Computed values

RhAl8 (I4/mmm), (100) surface, 4.2 Å film by WC (remark: doubtful: it includes the strain energy of another functional's geometry) -> surface formation energy 1.29 J/m^2